Computed values

With r2SCAN meta-GGA, we obtain for Fe4AlSi3 (space group R3) an incompressibility of 179 GPa.

With r2SCAN meta-GGA, we obtain for CsHf2Ir8Sb2 (space group P4/mmm) an incompressibility of 89 GPa.

Calculations on BiAs3O9 (space group P-3m1) with r2SCAN meta-GGA yield an incompressibility of 125 GPa.

Calculations on LiMnTa2O6 (space group R3) with r2SCAN meta-GGA yield an incompressibility of 161 GPa.

Calculations on Be6BCl3F12 (space group R3m) with r2SCAN meta-GGA yield an incompressibility of 31 GPa.

Calculations on AgAlGe2Se4 (space group P2_1/c) with r2SCAN+rVV10 yield an incompressibility of 37 GPa.

Calculations on Li4GeSiO6 (space group Pmn21) with r2SCAN meta-GGA yield an incompressibility of 79 GPa.

Calculations on Ba3GeI2 (space group C2/m) with r2SCAN meta-GGA yield an incompressibility of 20 GPa.

With r2SCAN meta-GGA, we obtain for Ba6Mg19In4 (space group F-43m) an incompressibility of 29 GPa.

Calculations on Hf3InGaB3 (space group P321) with r2SCAN meta-GGA yield an incompressibility of 148 GPa.

Calculations on Nb6Si2O11 (space group R-3m) with r2SCAN meta-GGA yield an incompressibility of 145 GPa.

With r2SCAN meta-GGA, we obtain for NaHf2TaAl10Si (space group P4/nmm) an incompressibility of 92 GPa.

Calculations on Sc3Al (space group Pm-3m) with r2SCAN meta-GGA yield an incompressibility of 65 GPa.

Calculations on Ba3Y2O6 (space group Cmce) with r2SCAN meta-GGA yield an incompressibility of 66 GPa.

Calculations on Cs2Rb2(BF4)2Te (space group R-3m) with r2SCAN meta-GGA yield an incompressibility of 10 GPa.

Calculations on NiAu2Pb6 (space group P-62m) with r2SCAN meta-GGA yield an incompressibility of 64 GPa.